First-principles data

Calculations on MgInNO (space group Pmc2$_{1}$, orthorhombic) with SevenNet-l3i5 (machine-learned potential) yield a bulk modulus of 102 GPa.
With PBEsol, we obtain for K$_{6}$O$_{2}$Se (space group P$\bar{3}$1m, trigonal) (remark: without LO-TO splitting) a top optical phonon of 295 cm-1.
With r2SCAN, we obtain for ScGaWO$_{6}$ (space group P$\bar{3}$1c, trigonal) a volume of 10.8 Å³/atom.
Calculations on SnTe (space group Pnma) (at 2 GPa) with r2SCAN+SOC yield a density of states within about 0.2 eV of the Fermi level of 0.031 states/eV per atom.